* Co$_{2}$AlGe (cobalt aluminum germanide) in P4/mmm, Si substitutional on Ge, 1 in 8: OFR2 (remark: doubtful: it includes the strain energy of another functional's geometry) substitution energy -0.8 eV
* intermetallic La$_{3}$RuIn in P6$_{3}$/mmc, (10-10) slab, 19.5 Å film: PET-OMat-S (machine-learned potential) surface energy 0.4 J/m2
* intermetallic ScAgZn$_{2}$ in Fm-3m, neutral Sc-site vacancy, 32-atom cell, from the pure elements: HSE (remark: doubtful: it includes the strain energy of another functional's geometry) formation energy 1.1 eV
* AgHg2GaSe4 in I-42m, neutral Hg vacancy, 32-atom cell, from the pure elements: BEEF-vdW (remark: doubtful: it includes the strain energy of another functional's geometry) formation energy 0.9 eV